{"formula": "clean strained Si(001)-(2×1), ε∥ = +1.5%", "case": "neutral Te atom on Si's site, surface supercell of 2.44 nm²", "xc": "RPBE//r2SCAN+rVV10", "remark": "r2SCAN+rVV10 missed its lab check; includes a rearrangement of the surface; may include the trapping of the dopant's carrier", "ΔE(9→top), negative when favorable [eV]": -3.13, "energy change on moving the atom from the ninth to the fourth layer, beneath a dimer row [eV]": -1.38}